Computed values

Task: estimate the r2SCAN result for the (112) surface of IrNi (I41/amd, no. 141) (terminated by IrNi over IrNi).
Answer: outer atoms move out from slab middle (Ni) 0.01 Å and outer atoms move out from slab middle (Ir) -0.06 Å

Q: What does r2SCAN give for the (20-1) surface of W2La2Si2C (C2/m, no. 12) (terminated by half a layer of C over La)?
A: The outer atoms move out from slab middle (C) is -0.46 Å.

Task: estimate the r²SCAN+rVV10 result for the (101) surface of orthorhombic Sb2S3 (terminated by S over S).
Answer: outer atoms move out from slab middle (S) -0.07 Å

Task: estimate the r²SCAN+U result for the (010) surface of KCrF3 (C2/m) (ending in half a plane of K over F).
Answer: outer atoms move out from slab middle (K) -0.41 Å

Task: estimate the r2SCAN result for the (001) surface of CaWO4 (P2/c) (ending in O over O).
Answer: outer atoms move out from slab middle (O) -0.22 Å

Q: What does r2SCAN give for the (001) surface of Ru2Y5 (C2/c, no. 15) (terminated by Ru over Y)?
A: The outer atoms move out from slab middle (Ru) is -0.28 Å.

Q: What does r2SCAN give for the (111) surface of rock salt YAs (terminated by half a layer of Y over As)?
A: The outer atoms move out from slab middle (Y) is -0.46 Å.

Q: What does r2SCAN give for the (100) surface of Ho2Pd2In (P4/mbm) (ending in half a plane of In over Pd)?
A: The outer atoms move out from slab middle (In) is -0.26 Å.